Calculated properties

Task: estimate the GGA-PBEsol result for the (100) Sc$_{3}$SnO surface (P4/mbm, tetragonal) (6.2 Å thick).
Answer: calculated E$_{g}$ 0.00 eV

Q: What does r²SCAN give for the (11$\bar{2}$0) Na$_{4}$CdAs$_{2}$ surface (R$\bar{3}$m, rhombohedral) (7.7 Å thick)?
A: The E$_{vac}$ − E$_{CBM}$ is 3.14 eV.

Q: What does r²SCAN give for a neutral Zr vacancy (V$_{Zr}$) (site 2 of 3) in Zr$_{3}$TiAs$_{4}$ (P3m1, trigonal) (32-site supercell, all Δμ = 0 relative to the elemental phases) (remark: doubtful)?
A: The E$_{form}$ is 2.94 eV.

Task: estimate the mBEEF result for the (10$\bar{1}$0) Mg$_{3}$TiRh$_{4}$ surface (R$\bar{3}$m, rhombohedral) (6.3 Å thick) (remark: doubtful: it includes the strain energy of another functional's geometry).
Answer: surface formation energy 2.05 J/m^2

Q: What does r²SCAN+D3(BJ)-ATM give for a neutral O vacancy (next to 3 Sc and 1 Zn) in MgSc4ZnO8 (R3m) (28-atom cell, from the pure elements)?
A: The E$_{form}$ is 6.34 eV.

Q: What does GGA-PBEsol give for the (110) surface of CuZnBi (F-43m) (6.6 Å film)?
A: The near-Fermi-level density of states (DOS, window half-width ≈ 0.2 eV) is 0.335 states/eV per atom.

Task: estimate the r²SCAN result for the (0001) CmCl$_{3}$ surface (P6$_{3}$/m, hexagonal) (8.2 Å thick).
Answer: net magnetic moment μ 1.75 μB per atom

Task: estimate the r²SCAN result for the (11-20) surface of BaNiO3 (P63mc) (5.6 Å film).
Answer: ionization energy 4.71 eV